Computed values

compound & space group & case & functional & remark & result \\
\hline
pristine Ru(0001) slab & - & band of the symmetric Ru-Si stretch of SiH bonded to three Ru (one mode per cell) at the reacting site after the step SiH3* → SiH2* + H* (earlier: SiH4 dissociates at its bond to H), A$_{cell}$ = 1.0 nm² & rev-vdW-DF2 & not checked against measurements; other bonds also changed, which the equation doesn't show; the product may have lower forms & IR intensity per cell with the field normal to the surface 2.7 km/mol \\
2H-AlN & - & defect pair of a Sc atom occupying an Al lattice site and an Al-site vacancy, charge 0, spin 3/2, about Cs symmetry, nucleus: Al with 4 N at 1.87 to 1.89 Å, 1.87 Å from the atom with the most spin, mean of 2 alike, the higher in isotropic coupling's size of 2 such & PBEsol on HSE06 geometries & the sign means little, as η is near 1 & ²⁷Al quadrupolar coupling constant 2.71 MHz \\
α-Al$_2$O$_3$ & No. 167 & defect pair of a C atom occupying an Al lattice site and a C atom occupying an O lattice site, q = 0, point group C1 & HSE06 at r2SCAN's lattice & - & carbon–carbon bond distance in the defect centre 1.347 Å \\
O interstitial at SiO$_2$/polar Al$_{0.25}$Ga$_{0.75}$N interfaces & - & 0.5 Å into the amorphous SiO2 from interface 2, the N face, (000-1), of Al0.25Ga0.75N against SiO2, bonded to 2 Si at charge 0, bonded to 1 Ga + 1 Si at charge -2, Fermi level at the VBM of Al0.25Ga0.75N, against O2 molecules & HSE06 & one site in one model; the defect moves or rebonds away from this site; not checked against measurements & defect formation energy in charge state 0 -0.55 eV \\
amorphous In-Zn oxide (In:Zn = 1:1) & - & O atom (bonded to 1 In and 3 Zn; to 1 In and 2 Zn without the defect; 3.09 Å from the defect) at an O vacancy holding one H (charge +1; as H on metal; the missing O was bonded to 1 In and 3 Zn; nearest metals In at 1.8 Å, Zn at 2.1 Å, Zn at 2.3 Å, Zn at 3.1 Å and Zn at 3.3 Å) & LAK on r2SCAN geometries & such values missed their lab check; a learned potential made the glass; includes a lasting rearrangement of the glass & electric quadrupole coupling constant C_Q of the O-17 nucleus -3.29 MHz \\
AuAl$_2$ & No. 225 & free-standing (111) slab, 0.35 nm thick,, [10$\bar{1}$] transport at 300 K, 3 atomic layers, two Al-terminated surfaces with an as-cut outer Al–Au interlayer distance of 0.87 Å & PBEsol + non-self-consistent spin-orbit coupling on rescaled r2SCAN geometries & not checked against measurements & ballistic conductance per width G/W at -0.2 eV relative to the Fermi level 4.61 G₀/nm; ballistic conductance per width G/W at -0.1 eV relative to the Fermi level 4.61 G₀/nm; ballistic conductance per width G/W at +0.1 eV relative to the Fermi level 4.51 G₀/nm; ballistic conductance per width G/W at +0.2 eV relative to the Fermi level 4.01 G₀/nm \\
amorphous Ga$_2$O$_3$ (a-Ga$_2$O$_3$) & - & Ga atom (bonded to 5 O; 3.61 Å from the defect) at an O vacancy holding one H (charge -1; as H on metal; the missing O was bonded to 3 Ga; nearest metals Ga at 1.7 Å, Ga at 1.9 Å, Ga at 2.1 Å, Ga at 3.1 Å and Ga at 3.3 Å) & r2SCAN & not checked against measurements; a learned potential made the glass; metals trap two of the electrons; includes a lasting rearrangement of the glass; without the cell's charged background, about 0.2 eV higher per unit of positive charge; with the core hole its sign may differ & ΔE$_B$(Ga 1s, initial state) with respect to the pristine-film Ga average -0.10 eV; Ga 1s binding energy shift without final-state effects, relative to the same atom in the absence of the defect -0.26 eV \\
Si$_{0.5}$Ge$_{0.5}$(100)-p(2×2) (clean, asymmetric-dimer model) & - & surface Ge atom (bonded to Si and 2 Ge, and to Ru of the adsorbate; 0.4 Å below the adsorbate-free surface's top heavy atom) beside intact adsorbed RuCp2, adsorbed at a surface density of 0.82 × 10¹⁴ per cm² & PBEsol ΔSCF on r2SCAN+rVV10 geometries & its lab check passed, but had no case like this; one random arrangement of the alloy; partly dissociated, with a bond stretched by over 18%; a 3p hole stands in for the 3d one & Ge 3d5/2 core-level binding energy (CLBE, from the surface's pre-adsorption vacuum level, aligned to one measured peak) 33.82 eV; Ge 3d5/2 core-level shift with respect to the substrate line -0.11 eV \\
amorphous indium-gallium oxide (2:1 In:Ga) & - & In atom (with a share of the trapped electrons; neighbours O at 2.18, 2.20, 2.23 and 2.27 Å; nearest metal Ga at 2.64 Å; 2.55 Å from the defect) at interstitial H (charge -1; as a hydroxyl; nearest metals In at 2.6 Å, In at 2.8 Å, In at 2.8 Å, In at 2.8 Å and Ga at 2.8 Å) & r2SCAN & a learned potential made the glass; metals trap two of the electrons, and in HSE06 such forms are almost never as stable as charge +1; includes a lasting rearrangement of the glass & n$_s$(defect) − n$_s$(no defect) within the same atom's sphere 0.14 \\
amorphous indium-gallium oxide (1:1 In:Ga) & - & In atom (neighbours O at 2.09, 2.12, 2.19 and 2.21 Å; H at 1.86 Å; nearest metal In at 3.33 Å; 1.86 Å from the defect) at an O vacancy holding one H (charge -1; as H on metal; the missing O was bonded to 4 In; nearest metals In at 2.0 Å, In at 2.1 Å, In at 2.3 Å, In at 2.4 Å and In at 3.8 Å) & r2SCAN ΔSCF & not checked against measurements; a learned potential made the glass; it may ionize in a larger cell; metals trap two of the electrons, and in HSE06 such forms are almost never as stable as charge +1; without the cell's charged background, about 0.2 eV higher per unit of positive charge & ΔBE(In 3d) relative to the In mean in the defect-free film -0.06 eV \\
α-quartz SiO$_2$(0001) with a geminal silanol density of 9.7 nm⁻² & - & one impact of a neutral 50 eV Ar atom, incident along the normal, aimed at a point 0.1 Å from the highest Si atom, on a line that passes 1.36 Å from O at the top and 1.42 Å from O 0.2 Å below the top, slab at 0 K, at the moment of the greatest force on the projectile & r2SCAN molecular dynamics & the total energy wasn't well conserved; one trajectory, not a mean & E$_k$(projectile) 9.45 eV \\
wurtzite ZnO & - & defect pair of a Sn atom occupying a Zn lattice site and an O-site vacancy, most stable configuration of each charge state & r2SCAN & not checked against measurements & P$_{min}$ (q = +2, E$_F$ at VBM), lowest principal value of the elastic dipole tensor P$_{ij}$ (P > 0 for expansion) 8.7 eV; elastic dipole tensor, middle principal component, q = +2, E$_F$ at VBM, positive if the defect expands the lattice 10.5 eV; most positive principal value of the elastic dipole tensor for charge state +2, Fermi level pinned at the VBM (positive for an expansive defect) 11.1 eV \\
Rh-on-Rh(100) thermal ALD (precursor: Rh(EtCp)(1,3-CHD), reactant: O$_2$) & - & doses: 10 Pa for 2 s then 100 Pa for 10 s, with 5 s purges, chd: 1,3-cyclohexadiene & a mean-field microkinetic model on rev-vdW-DF2 (worse than guessing on published processes) & this model missed its lab check; the model has no sink for the precursor's carbon, so any that stays limits growth; saturation is unsure, as dense layers rebuild the surface; no growth of Rh, with solid RhO2 favoured; that may be false, as this functional puts deposition too far uphill & net number of Rh atoms deposited per unit area per cycle at 100 °C 0.00 atoms/nm² \\
rutile GeO$_2$ & - & defect pair of a Sb atom occupying a Ge lattice site and a Ge-site vacancy, charge -2, spin 1/2, about C1 symmetry, nucleus: Ge with 6 O at 1.87 to 1.94 Å, 3.27 Å from the atom with the most spin & PBEsol on HSE06 geometries & - & e²qQ/h of ⁷³Ge 16.1 MHz; net spin within the atom's Voronoi cell -0.001 electrons \\
AlP (space group F-43m) doped with 3.8×10²⁰ cm⁻³ Zn occupying 1.56% of the Al sublattice & - & periodic dopants in charge state q = 0, undoped lattice parameters from r2SCAN, w/o SOC & TASK on r2SCAN geometries & the same calculation in HSE06 missed its lab check & optical effective mass of holes m*$_{opt}$ 0.705 m_0; plasma energy E$_p$ without background dielectric screening 0.862 eV \\
Bi diffusion along the Σ5 (310)[001] symmetric tilt grain boundary in fcc Cu & - & - & r2SCAN & this method missed its lab check & diffusion activation energy along [001], including any defect formation 1.84 eV; diffusion activation energy along [1$\bar{3}$0], including any defect formation 2.01 eV; activation energy difference relative to bulk diffusion, along the easiest direction 0.38 eV; activation energy in the easiest direction minus the bulk value, plus the segregation energy -1.29 eV \\